Simulation summary

compound; symmetry; theory; remark; result
monoclinic MnMgO3 (110); C2/m; DFT (r2SCAN); -; surface energy 1.6 J/m²
rhombohedral MgBaSbCl; R-3m; HSE06 with spin-orbit coupling where it matters, at 300 K; -; density-of-states mass of the holes in HSE06 1.08 mₑ
Mo24Se31; R3; DFT (r2SCAN); -; "density 6.36 g/cm³; energy above competing phases 66 meV/atom; cohesive energy 4.45 eV/atom; states at Fermi level 0.54 per eV per atom"
orthorhombic Sn2KI4Br; Cmcm; DFT (r2SCAN); -; "density 3.87 g/cm³; energy above competing phases 44 meV/atom; cohesive energy 2.57 eV/atom"
tetragonal La3GeTe2; I4/mmm; DFT (r2SCAN); -; energy of formation -1.6 eV per atom
trigonal Cr3C6Sb2Te2; P-3m1; DFT (r2SCAN); the magnetic order is undecided; net moment 0.2 μB per atom
monoclinic Ta5C3N (20-3); Cm; DFT (r2SCAN); -; surface energy 2.0 J/m²
trigonal RhY3Sb3; P3m1; DFT-PBEsol; -; bulk modulus 77 GPa